r2SCAN+rVV10 predicts that orthorhombic AsAuLa2 [No. 63] has a field gradient Vzz (As) of -0.59 ×10²¹ V/m², a field gradient's asymmetry (As) of 0.85, a quadrupole coupling size (As) of 4.44 MHz and a highest NQR line (As) of 2.47 MHz.

r2SCAN predicts that tetragonal GaNi6Zn [No. 123] has a field gradient Vzz (Zn) of 0.30 ×10²¹ V/m², a field gradient's asymmetry (Zn) of 0.00, a quadrupole coupling size (Zn) of 0.875 MHz, a highest NQR line (Zn) of 0.263 MHz, a field gradient Vzz (Ga) of -0.28 ×10²¹ V/m² and a field gradient's asymmetry (Ga) of 0.00.

r2SCAN predicts that CaCu5-type Cu5La has a field gradient Vzz (La) of 11.2 ×10²¹ V/m², a field gradient's asymmetry (La) of 0.00, a quadrupole coupling size (La) of 55.7 MHz and a highest NQR line (La) of 11.9 MHz.

r2SCAN predicts that monoclinic B2Pd6Sn [No. 12] has a field gradient Vzz (Sn) of 17.4 ×10²¹ V/m², a field gradient's asymmetry (Sn) of 0.52, a field gradient Vzz (B) of 0.48 ×10²¹ V/m², a field gradient's asymmetry (B) of 0.13, a quadrupole coupling size (B) of 0.473 MHz and a highest NQR line (B) of 0.237 MHz.

r2SCAN+rVV10 gives tetragonal Ba2Bi4CdLi3 [No. 115] a field gradient Vzz (Ba) of 2.56 ×10²¹ V/m², a field gradient's asymmetry (Ba) of 0.93, a quadrupole coupling size (Ba) of 14.6 MHz, a highest NQR line (Ba) of 8.29 MHz, a field gradient Vzz (Cd) of 0.29 ×10²¹ V/m² and a field gradient's asymmetry (Cd) of 0.00.

r2SCAN predicts that orthorhombic Ge2LaPt5 [No. 71] has a field gradient Vzz (La) of 8.55 ×10²¹ V/m², a field gradient's asymmetry (La) of 0.35, a quadrupole coupling size (La) of 42.6 MHz, a highest NQR line (La) of 9.01 MHz, a field gradient Vzz (Ge) of 9.85 ×10²¹ V/m² and a field gradient's asymmetry (Ge) of 0.10.

r2SCAN predicts that FeRuSb4 [P2/m] has a field gradient Vzz (Fe) of -7.96 ×10²¹ V/m², a field gradient's asymmetry (Fe) of 0.55, a field gradient Vzz (Ru) of 13.1 ×10²¹ V/m², a field gradient's asymmetry (Ru) of 0.76, a quadrupole coupling size (Ru) of 145 MHz and a highest NQR line (Ru) of 39.9 MHz.

r2SCAN+U predicts that orthorhombic CsLiNpO3 [No. 63] has a field gradient Vzz (Cs) of 10.4 ×10²¹ V/m², a field gradient's asymmetry (Cs) of 0.26, a quadrupole coupling size (Cs) of 0.865 MHz, a highest NQR line (Cs) of 0.184 MHz, a field gradient Vzz (Li) of -0.154 ×10²¹ V/m² and a field gradient's asymmetry (Li) of 0.89.

r2SCAN predicts that hexagonal InPt2Y [No. 194] has a field gradient Vzz (Y) of -3.95 ×10²¹ V/m², a field gradient's asymmetry (Y) of 0.00, a field gradient Vzz (In) of 14.9 ×10²¹ V/m², a field gradient's asymmetry (In) of 0.00, a quadrupole coupling size (In) of 278 MHz and a highest NQR line (In) of 46.4 MHz.

r2SCAN predicts that Pd4InSb [Pnma] has a field gradient Vzz (In) of 12.1 ×10²¹ V/m², a field gradient's asymmetry (In) of 0.26, a quadrupole coupling size (In) of 225 MHz, a highest NQR line (In) of 37.3 MHz, a field gradient Vzz (Sb) of 12.8 ×10²¹ V/m² and a field gradient's asymmetry (Sb) of 0.62.

r2SCAN gives monoclinic LaN6Pa3 [No. 11] a field gradient Vzz (La) of 5.47 ×10²¹ V/m², a field gradient's asymmetry (La) of 0.63, a quadrupole coupling size (La) of 27.2 MHz and a highest NQR line (La) of 5.60 MHz.

r2SCAN+rVV10 predicts that orthorhombic lead monoxide (PbO) [No. 63] has a field gradient Vzz (Pb) of -47.2 ×10²¹ V/m², a field gradient's asymmetry (Pb) of 0.02, a field gradient Vzz (O) of 1.01 ×10²¹ V/m², a field gradient's asymmetry (O) of 0.23, a quadrupole coupling size (O) of 0.625 MHz and a highest NQR line (O) of 0.185 MHz.

r2SCAN predicts that Ag5InF8 [I-4] has a field gradient Vzz (In) of 1.99 ×10²¹ V/m², a field gradient's asymmetry (In) of 0.00, a quadrupole coupling size (In) of 37.2 MHz and a highest NQR line (In) of 6.20 MHz.

r2SCAN+rVV10 predicts that hexagonal Sb3SrZn3 [No. 176] has a field gradient Vzz (Sr) of -2.73 ×10²¹ V/m², a field gradient's asymmetry (Sr) of 0.00, a quadrupole coupling size (Sr) of 20.1 MHz, a highest NQR line (Sr) of 3.36 MHz, a field gradient Vzz (Zn) of 1.95 ×10²¹ V/m² and a field gradient's asymmetry (Zn) of 0.15.

r2SCAN predicts that monoclinic CoNb2Si2 [No. 12] has a field gradient Vzz (Co) of 3.87 ×10²¹ V/m², a field gradient's asymmetry (Co) of 0.37, a quadrupole coupling size (Co) of 39.3 MHz and a highest NQR line (Co) of 8.30 MHz.

r2SCAN gives orthorhombic F5RbS [No. 62] a field gradient Vzz (Rb) of -1.42 ×10²¹ V/m², a field gradient's asymmetry (Rb) of 0.59, a quadrupole coupling size (Rb) of 4.59 MHz, a highest NQR line (Rb) of 2.43 MHz, a field gradient Vzz (S) of -13.6 ×10²¹ V/m² and a field gradient's asymmetry (S) of 0.00.